Ni2In-type SrF2 (P63/mmc, hexagonal) | HSE06 | high-frequency dielectric constant 2.34 | optical refractive index 1.53 | birefringence 0.043 | below-gap reflectance 0.044 | electronic polarizability 3.09 Å³ per formula unit [expt.: SrF2 (Fm-3m): refractive index 1.47 (at 266 nm); SrF2 (fluorite, Fm-3m): electronic permittivity 2.08]
CdSnAsP (I212121), holes | r²SCAN+SOC (remark: The undoped crystal's own electrons and holes change the coefficient by 10 μV/K or more up to 10¹⁸ per cm³ at 600 K and up to 10¹⁹ at 900 K, and the second set's often at heavier doping and lower temperature too. Those values, of which some even have their sign reversed, hang on the gap, and on giving electrons and holes the same relaxation time. r2SCAN usually makes a gap too narrow. HSE06 gives these bands a gap of 0.75 eV) | (S²σ/τ)_max at room temperature 10 ×10¹⁰ W/(m K² s) | (S²σ/τ)_max at T = 600 K 34 ×10¹⁰ W/(m K² s) | (S²σ/τ)_max at T = 900 K 62 ×10¹⁰ W/(m K² s)
orthorhombic AgPS (Pnma, orthorhombic) | r2SCAN (remark: has imaginary modes) | wavenumber of the most imaginary phonon mode -29 cm⁻¹ | upper limit of the phonon spectrum 527 cm⁻¹ | ω_LO,max at Γ 527 cm⁻¹
orthorhombic MgSr2SbAs (Cmc21, orthorhombic) | r²SCAN and r²SCAN+rVV10 | ε_s 14